amorphous-phase InGaZnO4, O atom (neighbours Ga at 1.83 Å (which has 4 O), Zn at 1.87 Å (4 O), In at 2.18 Å (6 O)), sample 2, generated by quenching, no defect introduced, smeared by 1 eV, energy axis anchored to the peak position measured for ZnO by r2SCAN with a full core hole (remark: such values missed their lab check; a learned potential made the glass) => onset energy of the oxygen K-edge NEXAFS spectrum at the 0.25 Mb level 532.08 eV, O K-edge XAS intensity-weighted average energy (IWAE, 528–548 eV) 538.88 eV, X-ray absorption peak energy Ep (O K edge, 1st of 4 peaks) 534.9 eV, photon energy of O K-edge absorption peak 2 of 4 537.8 eV, E_peak (O K-edge absorption, peak 3 of 4) 543.0 eV, O K-edge XAS peak position (4th of 4 peaks) 547.1 eV
amorphous ternary oxide containing indium and zinc in a mole ratio of 1 to 3, O atom (neighbours Zn at 1.93 Å (which has 4 O), Zn at 1.98 Å (4 O), Zn at 2.05 Å (5 O), In at 2.09 Å (6 O)), sample 1, generated by quenching, no defect introduced, smeared by 1 eV, energy axis anchored to the peak position measured for ZnO by r2SCAN with half a core hole (remark: such values missed their lab check; a learned potential made the glass) => onset energy of the oxygen K-edge NEXAFS spectrum at the 0.25 Mb level 531.78 eV, O K-edge XAS intensity-weighted average energy (IWAE, 528–548 eV) 538.97 eV, X-ray absorption peak energy Ep (O K edge, 1st of 3 peaks) 534.5 eV, photon energy of O K-edge absorption peak 2 of 3 537.0 eV, E_peak (O K-edge absorption, peak 3 of 3) 538.3 eV
amorphous In-Zn oxide (In:Zn = 1:1), O atom (neighbours In at 2.11 Å (which has 5 O), In at 2.13 Å (6 O), In at 2.22 Å (5 O)), defect-free, quenched sample 4, 1 eV broadening, energy scale calibrated to ZnO's measured peak by LAK with a full core hole on r2SCAN geometries (remark: such values missed their lab check; a learned potential made the glass) => onset energy of the oxygen K-edge NEXAFS spectrum at the 0.25 Mb level 531.24 eV, O K-edge XAS intensity-weighted average energy (IWAE, 528–548 eV) 538.04 eV, X-ray absorption peak energy Ep (O K edge, 1st of 4 peaks) 532.8 eV, photon energy of O K-edge absorption peak 2 of 4 535.0 eV, E_peak (O K-edge absorption, peak 3 of 4) 540.8 eV, O K-edge XAS peak position (4th of 4 peaks) 544.0 eV
amorphous ternary oxide containing indium and gallium in a mole ratio of 1 to 1, O atom (of a hydroxyl; neighbours In at 2.17 Å (which has 5 O), In at 2.34 Å (6 O), In at 2.59 Å (7 O); H at 0.980 Å; 0.98 Å from the defect) at interstitial H (charge +1; as a hydroxyl; nearest metals In at 2.7 Å, In at 2.7 Å, In at 2.9 Å, Ga at 2.9 Å and In at 3.0 Å), smeared by 1 eV, energy axis anchored to the peak position measured for ZnO by r2SCAN with half a core hole (remark: such values missed their lab check; a learned potential made the glass) => onset energy of the oxygen K-edge NEXAFS spectrum at the 0.25 Mb level 533.00 eV, O K-edge XAS intensity-weighted average energy (IWAE, 528–548 eV) 539.73 eV, X-ray absorption peak energy Ep (O K edge, 1st of 2 peaks) 537.4 eV, photon energy of O K-edge absorption peak 2 of 2 540.0 eV